Calculated properties

Calculations on beta-Li3O4V (gap: own, wavelength: 1550, height: 310) with MPB, on r2SCAN yield a min. pitch of two adjacent waveguides operating at 1550 nm of 2638 nm.

With MPB, on r2SCAN+rVV10 with the gap of HSE06, we obtain for KNaSe (space group Pnma) a min. pitch of two adjacent waveguides operating at 1550 nm of 2625 nm.

With MPB, on r2SCAN+rVV10 with the gap of HSE06, we obtain for GaTe2Y (space group P21/m) a min. pitch of two adjacent waveguides operating at 1550 nm of 796 nm.

With MPB, on r2SCAN with the gap of HSE06, we obtain for CdGa4P4S (space group Cm) a min. pitch of two adjacent waveguides operating at 1550 nm of 1283 nm.

With MPB, on r2SCAN+rVV10 with the gap of HSE06, we obtain for ordered CuBSe0.5S1.5 (space group C2) a min. pitch of two adjacent waveguides operating at 1550 nm of 1374 nm.

Calculations on MgSnAsP (space group I212121) with MPB, on r2SCAN+rVV10 with the gap of HSE06 yield a min. pitch of two adjacent waveguides operating at 1550 nm of 1202 nm.

With MPB, on r2SCAN+rVV10 with the gap of HSE06, we obtain for γ-In2Se3 (space group P61) a min. pitch of two adjacent waveguides operating at 1550 nm of 1456 nm.

Calculations on SrMg2As2 (space group P-3m1) with MPB, on r2SCAN with the gap of HSE06 yield a min. pitch of two adjacent waveguides operating at 1550 nm of 1353 nm.

Calculations on wurtzite CdSe (space group P63mc) with MPB, on r2SCAN+rVV10 with the gap of HSE06 yield a min. pitch of two adjacent waveguides operating at 1550 nm of 1627 nm.

Calculations on ordered Cd0.5Zn0.5Te0.5S0.5 (space group R3m) with MPB, on r2SCAN+rVV10 with the gap of HSE06 yield a min. pitch of two adjacent waveguides operating at 1550 nm of 1573 nm.

With MPB, on r2SCAN with the gap of HSE06, we obtain for Au8GeS6 (space group Pna21) a min. pitch of two adjacent waveguides operating at 1550 nm of 1268 nm.

Calculations on chalcopyrite CuGaTe2 with MPB, on r2SCAN with the gap of HSE06 yield a min. pitch of two adjacent waveguides operating at 1550 nm of 1078 nm.